Calculated properties

PBEsol + SOC + Landauer transport predicts that Mg at the Σ7(321)[-111] symmetric tilt GB in fcc Ir (Ir-site substitution, solute areal density 3.62 nm⁻²) (remark: the same calculation in r2SCAN missed its lab check on pure metals' clean boundaries; the solute changed the boundary's structure; may not be converged) has a ΔRA relative to the clean boundary of 0.152 fΩ m², a specific resistance of 0.895 fΩ m², an electron reflection coefficient R (mean) of 63.1 % and a Landauer conductance per unit area of 0.7049 ×10¹⁵ S/m².

LAK + Landauer transport gives Mg substituting for Cu at the (112)[1-10] symmetric tilt grain boundary in θ-CuAl2 (1.21 solute atoms per nm²) (remark: the same calculation in r2SCAN missed its lab check on pure metals' clean boundaries; may include another fault beside the boundary; a lower structure may exist; may not be converged) a ΔRA relative to the clean boundary of 0.005 fΩ m², a specific resistance of 0.618 fΩ m², an electron reflection coefficient R (mean) of 37.6 % and a Landauer conductance per unit area of 0.6082 ×10¹⁵ S/m².

LAK + Landauer transport predicts that the Ta-decorated Σ5(001) twist GB in fcc-Cu (Cu-site substitution, solute areal density 1.56 nm⁻²) (remark: the same calculation in r2SCAN missed its lab check on pure metals' clean boundaries; may not be converged) has a ΔRA relative to the clean boundary of 0.359 fΩ m², a specific resistance of 0.516 fΩ m², an electron reflection coefficient R (mean) of 36.3 % and a Landauer conductance per unit area of 0.7037 ×10¹⁵ S/m².

LAK + Landauer transport gives the CsCl-type RuAl Σ3 (111)[1-10] symmetric tilt boundary with Ta replacing Ru (3.24 solute atoms/nm²) (remark: the same calculation in r2SCAN missed its lab check on pure metals' clean boundaries; may not be converged) a ΔRA relative to the clean boundary of 0.6 fΩ m², a specific resistance of 2.13 fΩ m², an electron reflection coefficient R (mean) of 74.7 % and a Landauer conductance per unit area of 0.3510 ×10¹⁵ S/m².

r2SCAN + Landauer transport predicts that the [1-10]-axis Σ11 (332) symmetric tilt CSL boundary with tin solute atoms in body-centred cubic molybdenum (Mo-site substitution, solute areal density 1.07 nm⁻²) (remark: this method missed its lab check on pure metals' clean boundaries; may not be converged) has a ΔRA relative to the clean boundary of 0.001 fΩ m², a specific resistance of 0.915 fΩ m², an electron reflection coefficient R (mean) of 52.4 % and a Landauer conductance per unit area of 0.5728 ×10¹⁵ S/m².

r2SCAN + Landauer transport predicts that O at the Σ5 (210)[001] symmetric tilt grain boundary in bcc W (interstitially segregated, 1.11 solute atoms per square nanometre) (remark: this method missed its lab check on pure metals' clean boundaries; may not be converged) has a ΔRA relative to the clean boundary of 0 fΩ m², a specific resistance of 1.42 fΩ m², an electron reflection coefficient R (mean) of 54.7 % and a Landauer conductance per unit area of 0.3857 ×10¹⁵ S/m².

PBEsol + Landauer transport predicts that Sn substituting for Ti at the (113) twin boundary in C54 TiSi2 (2.79 solute atoms per nm², with a the shortest axis and c the longest) (remark: the same calculation in r2SCAN missed its lab check on pure metals' clean boundaries; may not be converged) has a ΔRA relative to the clean boundary of 0.91 fΩ m², a specific resistance of 2.57 fΩ m², an electron reflection coefficient R (mean) of 60.6 % and a Landauer conductance per unit area of 0.2361 ×10¹⁵ S/m².

PBEsol + Landauer transport gives substitutional Ti on the Sc sublattice at the Σ11 (113)[1-10] symmetric tilt boundary in L12 Al3Sc (0.9 solute atoms/nm²) (remark: the same calculation in r2SCAN missed its lab check on pure metals' clean boundaries; may not be converged) a ΔRA relative to the clean boundary of -0.010 fΩ m², a specific resistance of 1.71 fΩ m², an electron reflection coefficient R (mean) of 49.5 % and a Landauer conductance per unit area of 0.2902 ×10¹⁵ S/m².

PBEsol + Landauer transport gives Ti at the Σ19 (331)[1-10] symmetric-tilt GB of fcc Al (Al-site substitution, solute areal density 5.75 nm⁻²) (remark: the same calculation in r2SCAN missed its lab check on pure metals' clean boundaries; may not be converged) a ΔRA relative to the clean boundary of 0.673 fΩ m², a specific resistance of 1.01 fΩ m², an electron reflection coefficient R (mean) of 59.6 % and a Landauer conductance per unit area of 0.5889 ×10¹⁵ S/m².

r2SCAN + Landauer transport gives Co at the Σ3 (112) symmetric tilt boundary with a [1-10] tilt axis in fcc rhodium (Rh-site substitution, solute areal density 2.83 nm⁻²) (remark: this method missed its lab check on pure metals' clean boundaries; the functionals differ widely on the added resistance; what a magnetic solute adds depends strongly on the functional; may not be converged) a ΔRA relative to the clean boundary of 0.063 fΩ m², a specific resistance of 0.431 fΩ m², an electron reflection coefficient R (mean) of 49.9 % and a Landauer conductance per unit area of 1.158 ×10¹⁵ S/m².

LAK + Landauer transport predicts that the CsCl-type NiAl Σ3 (111)[1-10] symmetric tilt boundary with W replacing Ni (1.76 solute atoms/nm²) (remark: the same calculation in r2SCAN missed its lab check on pure metals' clean boundaries; may not be converged) has a ΔRA relative to the clean boundary of 0.404 fΩ m², a specific resistance of 1.12 fΩ m², an electron reflection coefficient R (mean) of 54.7 % and a Landauer conductance per unit area of 0.4877 ×10¹⁵ S/m².

LAK + Landauer transport predicts that Cl at the (11-23)[1-100] symmetric tilt grain boundary in hcp Ru (substituting for Ru, 3.63 solute atoms per nm²) (remark: the same calculation in r2SCAN missed its lab check on pure metals' clean boundaries; the solute changed the boundary's structure; may not be converged) has a ΔRA relative to the clean boundary of 0.15 fΩ m², a specific resistance of 0.807 fΩ m², an electron reflection coefficient R (mean) of 58.5 % and a Landauer conductance per unit area of 0.7252 ×10¹⁵ S/m².